Computed values

At the HSEsol level, Zr_Nb[0] in ZrNb2P (space group Cmcm) (24-atom supercell) shows a density of states within about 0.4 eV of the Fermi level of 0.395 states/eV per atom.
At the DFT (PBEsol) level, Al_Nb in A15 Nb3Te (on 1 of 24 sublattice sites) shows a density of states within about 0.4 eV of the Fermi level of 0.558 states/eV per atom.
According to WC, a (010)-oriented slab of Pt2B (~8 Å thick, outermost Pt replaced by Ni) has a density of states within about 0.2 eV of the Fermi level of 0.511 states/eV per atom.
At the DFT-LDA level, Al substituting for In (site 1 of 2) in ScIn4GaN6 (space group P3) (1 in 12) (remark: doubtful: it includes the strain energy of another functional's geometry) shows a substitution energy of -3.0 eV.
According to r2SCAN+rVV10, Li_Ni (next to 12 Ni) in Ni3Fe (space group P4/mmm) (on 1 of 24 sublattice sites) (remark: doubtful: it includes the strain energy of another functional's geometry) has a substitution energy of 0.2 eV.
At the r2SCAN meta-GGA level, RuCo2Ni3Al6 (space group Pmm2) shows a calculated band gap of 0.0 eV.
At the HSE06 hybrid DFT level, the (110) surface plane of Ir3InAl2 (space group P4/mmm) (film 4.2 angstroms in thickness) shows a calculated band gap of 0.0 eV.
At the DFT-LDA level, the (10-10) surface plane of ordered Si0.5Sn0.5 (space group P-3m1) (14.7 Å slab, dangling bonds saturated with H) shows an electron affinity of 3.9 eV.
According to HSE06 hybrid DFT, the (110) surface of Zr2Pd2AlSb (space group I-42d) (8.8 Å film) has a calculated band gap of 0.0 eV.
At the DFT (PBEsol) level, CaYPS (space group R3m) shows a volume of 22 Å³/atom.
According to HSEsol+SOC, the (110) surface plane of Ta2Co2AlSb (space group I-42d) (film 10.2 angstroms in thickness) (remark: doubtful: it includes the strain energy of another functional's geometry) has a surface energy of 2.8 J/m2.
At the vdW-DF2 level, the (10-10) surface plane of Zr3IrNi2Zn3 (space group P-62m) (film 6.1 angstroms in thickness) (remark: doubtful: it includes the strain energy of another functional's geometry) shows a surface energy of 1.6 J/m2.
At the BEEF-vdW level, P_N in LaCN2F (space group Cmcm) (on 1 of 20 sublattice sites) (remark: doubtful: it includes the strain energy of another functional's geometry) shows a substitution energy of 2.7 eV.
According to PET-MAD-S 1.6+D3(BJ) (machine-learned potential), ordered GaTe0.5Se0.5 (space group P2/m) has a bulk modulus of 29 GPa.
According to r2SCAN meta-GGA, Li2MgZrS4 (space group P2/m) has a volume of 18 Å³/atom.
According to vdW-DF-C09, the (001) surface plane of Hf2Ni3Cu4 (space group C2/m) (film 12.0 angstroms in thickness) (remark: doubtful: it includes the strain energy of another functional's geometry) has a surface energy of 2.3 J/m2.